Computed values

Compound & Space group & Functional & Result \\
\hline
half-Heusler NiZnSb & - & DFT (r2SCAN) & rms atomic displacement of nickel per Cartesian direction at 298 K 0.087 angstrom; rms atomic displacement of zinc per Cartesian direction at 298 K 0.096 angstrom; rms atomic displacement of antimony per Cartesian direction at 298 K 0.078 angstrom \\
Pt2In2O7 & Fd-3m & DFT (r2SCAN) & rms atomic displacement of platinum per Cartesian direction at 298 K 0.044 angstrom; rms atomic displacement of indium per Cartesian direction at 298 K 0.065 angstrom; rms atomic displacement of oxygen per Cartesian direction at 298 K 0.067 angstrom \\
Nb2PS10 & P21212 & r2SCAN+rVV10 & rms atomic displacement of niobium per Cartesian direction at 298 K 0.105 angstrom; rms atomic displacement of phosphorus per Cartesian direction at 298 K 0.119 angstrom; rms atomic displacement of sulfur per Cartesian direction at 298 K 0.132 angstrom \\
Ba3In2MoO9 & Immm & DFT (r2SCAN) & rms atomic displacement of barium per Cartesian direction at 298 K 0.085 angstrom; rms atomic displacement of indium per Cartesian direction at 298 K 0.060 angstrom; rms atomic displacement of molybdenum per Cartesian direction at 298 K 0.056 angstrom; rms atomic displacement of oxygen per Cartesian direction at 298 K 0.105 angstrom \\
Ca2BiInO6 & P21/c & DFT (r2SCAN) & rms atomic displacement of calcium per Cartesian direction at 298 K 0.089 angstrom; rms atomic displacement of bismuth per Cartesian direction at 298 K 0.058 angstrom; rms atomic displacement of indium per Cartesian direction at 298 K 0.064 angstrom; rms atomic displacement of oxygen per Cartesian direction at 298 K 0.094 angstrom \\
KNaLaTaO5 & P4/nmm & DFT (r2SCAN) & rms atomic displacement of potassium per Cartesian direction at 298 K 0.162 angstrom; rms atomic displacement of sodium per Cartesian direction at 298 K 0.096 angstrom; rms atomic displacement of lanthanum per Cartesian direction at 298 K 0.074 angstrom; rms atomic displacement of tantalum per Cartesian direction at 298 K 0.069 angstrom; rms atomic displacement of oxygen per Cartesian direction at 298 K 0.100 angstrom \\
Sr3TaAs3O & Pnma & r2SCAN+rVV10 & rms atomic displacement of strontium per Cartesian direction at 298 K 0.102 angstrom; rms atomic displacement of tantalum per Cartesian direction at 298 K 0.081 angstrom; rms atomic displacement of arsenic per Cartesian direction at 298 K 0.102 angstrom; rms atomic displacement of oxygen per Cartesian direction at 298 K 0.096 angstrom \\
double perovskite La2MgRhO6 & - & DFT (r2SCAN) & rms atomic displacement of lanthanum per Cartesian direction at 298 K 0.074 angstrom; rms atomic displacement of magnesium per Cartesian direction at 298 K 0.067 angstrom; rms atomic displacement of rhodium per Cartesian direction at 298 K 0.053 angstrom; rms atomic displacement of oxygen per Cartesian direction at 298 K 0.084 angstrom \\
rocksalt MgSe & - & DFT (r2SCAN) & rms atomic displacement of magnesium per Cartesian direction at 298 K 0.106 angstrom; rms atomic displacement of selenium per Cartesian direction at 298 K 0.087 angstrom \\
IrGe & Pnma & DFT (r2SCAN) & rms atomic displacement of iridium per Cartesian direction at 298 K 0.074 angstrom; rms atomic displacement of germanium per Cartesian direction at 298 K 0.073 angstrom \\
brownmillerite Sr2Fe2O5 & Ima2 & r2SCAN+U & rms atomic displacement of strontium per Cartesian direction at 298 K 0.084 angstrom; rms atomic displacement of iron per Cartesian direction at 298 K 0.081 angstrom; rms atomic displacement of oxygen per Cartesian direction at 298 K 0.089 angstrom \\
AgNiAuF6 & P-31c & r2SCAN+U & rms atomic displacement of silver per Cartesian direction at 298 K 0.116 angstrom; rms atomic displacement of nickel per Cartesian direction at 298 K 0.113 angstrom; rms atomic displacement of gold per Cartesian direction at 298 K 0.111 angstrom; rms atomic displacement of fluorine per Cartesian direction at 298 K 0.144 angstrom \\
BaGa12O19 & P63mc & DFT (r2SCAN) & rms atomic displacement of barium per Cartesian direction at 298 K 0.072 angstrom; rms atomic displacement of gallium per Cartesian direction at 298 K 0.064 angstrom; rms atomic displacement of oxygen per Cartesian direction at 298 K 0.069 angstrom \\
CaHAsO4·2H2O & Cc & r2SCAN+rVV10 & rms atomic displacement of calcium per Cartesian direction at 298 K 0.099 angstrom; rms atomic displacement of hydrogen per Cartesian direction at 298 K 0.175 angstrom; rms atomic displacement of arsenic per Cartesian direction at 298 K 0.091 angstrom; rms atomic displacement of oxygen per Cartesian direction at 298 K 0.128 angstrom \\
Ca2LaRuO6 & Pc & DFT (r2SCAN) & rms atomic displacement of calcium per Cartesian direction at 298 K 0.084 angstrom; rms atomic displacement of lanthanum per Cartesian direction at 298 K 0.080 angstrom; rms atomic displacement of ruthenium per Cartesian direction at 298 K 0.058 angstrom; rms atomic displacement of oxygen per Cartesian direction at 298 K 0.091 angstrom \\
MoRu3 & Pmm2 & DFT (r2SCAN) & rms atomic displacement of molybdenum per Cartesian direction at 298 K 0.056 angstrom; rms atomic displacement of ruthenium per Cartesian direction at 298 K 0.054 angstrom \\
Ca4SbNTe & Cmcm & r2SCAN+rVV10 & rms atomic displacement of calcium per Cartesian direction at 298 K 0.099 angstrom; rms atomic displacement of antimony per Cartesian direction at 298 K 0.090 angstrom; rms atomic displacement of nitrogen per Cartesian direction at 298 K 0.086 angstrom; rms atomic displacement of tellurium per Cartesian direction at 298 K 0.095 angstrom \\
AgMnF4 & P21/c & r2SCAN+U & rms atomic displacement of silver per Cartesian direction at 298 K 0.170 angstrom; rms atomic displacement of manganese per Cartesian direction at 298 K 0.096 angstrom; rms atomic displacement of fluorine per Cartesian direction at 298 K 0.134 angstrom \\
C15 NbCo2 & - & DFT (r2SCAN) & rms atomic displacement of niobium per Cartesian direction at 298 K 0.075 angstrom; rms atomic displacement of cobalt per Cartesian direction at 298 K 0.064 angstrom \\
La2CoCrO6 & R-3 & r2SCAN+U & rms atomic displacement of lanthanum per Cartesian direction at 298 K 0.068 angstrom; rms atomic displacement of cobalt per Cartesian direction at 298 K 0.050 angstrom; rms atomic displacement of chromium per Cartesian direction at 298 K 0.053 angstrom; rms atomic displacement of oxygen per Cartesian direction at 298 K 0.083 angstrom \\
Sr2MgP2 & Cmc21 & r2SCAN+rVV10 & rms atomic displacement of strontium per Cartesian direction at 298 K 0.100 angstrom; rms atomic displacement of magnesium per Cartesian direction at 298 K 0.098 angstrom; rms atomic displacement of phosphorus per Cartesian direction at 298 K 0.093 angstrom \\
T′-phase La2CuO4 & - & DFT (r2SCAN) & rms atomic displacement of lanthanum per Cartesian direction at 298 K 0.066 angstrom; rms atomic displacement of copper per Cartesian direction at 298 K 0.071 angstrom; rms atomic displacement of oxygen per Cartesian direction at 298 K 0.086 angstrom \\
YSF & R-3m & DFT (r2SCAN) & rms atomic displacement of yttrium per Cartesian direction at 298 K 0.084 angstrom; rms atomic displacement of sulfur per Cartesian direction at 298 K 0.090 angstrom; rms atomic displacement of fluorine per Cartesian direction at 298 K 0.110 angstrom \\
CaTaWO6 & P42nm & r2SCAN+U & rms atomic displacement of calcium per Cartesian direction at 298 K 0.081 angstrom; rms atomic displacement of tantalum per Cartesian direction at 298 K 0.060 angstrom; rms atomic displacement of tungsten per Cartesian direction at 298 K 0.056 angstrom; rms atomic displacement of oxygen per Cartesian direction at 298 K 0.081 angstrom \\
Ir2Si & Pnma & DFT (r2SCAN) & rms atomic displacement of iridium per Cartesian direction at 298 K 0.057 angstrom; rms atomic displacement of silicon per Cartesian direction at 298 K 0.066 angstrom \\
AuInSe2 & P42/m & r2SCAN+rVV10 & rms atomic displacement of gold per Cartesian direction at 298 K 0.178 angstrom; rms atomic displacement of indium per Cartesian direction at 298 K 0.193 angstrom; rms atomic displacement of selenium per Cartesian direction at 298 K 0.181 angstrom \\
PuNi3-type YNi3 & - & DFT (r2SCAN) & rms atomic displacement of yttrium per Cartesian direction at 298 K 0.081 angstrom; rms atomic displacement of nickel per Cartesian direction at 298 K 0.078 angstrom \\
Nb3Te2 & I4/mmm & r2SCAN+rVV10 & rms atomic displacement of niobium per Cartesian direction at 298 K 0.080 angstrom; rms atomic displacement of tellurium per Cartesian direction at 298 K 0.088 angstrom \\
ZnCrRhO4 & Imma & r2SCAN+U & rms atomic displacement of zinc per Cartesian direction at 298 K 0.071 angstrom; rms atomic displacement of chromium per Cartesian direction at 298 K 0.058 angstrom; rms atomic displacement of rhodium per Cartesian direction at 298 K 0.052 angstrom; rms atomic displacement of oxygen per Cartesian direction at 298 K 0.067 angstrom \\
ZnPtTeO6 & P42nm & DFT (r2SCAN) & rms atomic displacement of zinc per Cartesian direction at 298 K 0.070 angstrom; rms atomic displacement of platinum per Cartesian direction at 298 K 0.047 angstrom; rms atomic displacement of tellurium per Cartesian direction at 298 K 0.049 angstrom; rms atomic displacement of oxygen per Cartesian direction at 298 K 0.077 angstrom \\
Mg31NiO32 & Pm-3m & r2SCAN+U & rms atomic displacement of magnesium per Cartesian direction at 298 K 0.062 angstrom; rms atomic displacement of nickel per Cartesian direction at 298 K 0.058 angstrom; rms atomic displacement of oxygen per Cartesian direction at 298 K 0.062 angstrom \\
Ba2ZrSe2S2 & I4/mmm & r2SCAN+rVV10 & rms atomic displacement of barium per Cartesian direction at 298 K 0.114 angstrom; rms atomic displacement of zirconium per Cartesian direction at 298 K 0.088 angstrom; rms atomic displacement of selenium per Cartesian direction at 298 K 0.120 angstrom; rms atomic displacement of sulfur per Cartesian direction at 298 K 0.116 angstrom \\